Computed values

Hf$_{3}$Rh in No. 63 | HSE | volume: 20.0 Å^3/atom